DFT results

BiAlTeO6 (P-31c) / r²SCAN / bandgap pressure coefficient α_P 5.2 meV/GPa / calculated volumetric deformation potential of the energy gap -0.79 eV / calculated derivative of the smallest direct gap with respect to ln V -0.82 eV / bulk modulus (K) 152 GPa
AlHf2 (#140) / r²SCAN / hafnium 5d density of states at the Fermi energy per eV per hafnium atom 0.95 / aluminum 3p density of states at the Fermi energy per eV per aluminum atom 0.49